Computed values

When Sn substituting for Si at the (211) twin boundary in C11b WSi2 (substituting on the most compressed Si site, one solute atom per 0.85 nm²) is calculated with r2SCAN (remark: not checked against measurements), the segregation energy from a substitutional site in bulk WSi2 (negative if bound) is 0.79 eV.